cubic Y₂O₃ (Ia3̄, no. 206), Va_O-Ca_Y pair, charge 0, spin 1/2, on the Y site with 6 O at a mean 2.28 Å, about C1 symmetry, nucleus: Y with 5 O at 2.22 to 2.30 Å, with the most spin
functional: r2SCAN on HSE06 geometries
remark: the isotropic part lacks core polarization
isotropic hyperfine constant a of yttrium-89: -73.6 MHz
axial component b of the ⁸⁹Y hyperfine tensor (where A∥ = a + 2b): -7.34 MHz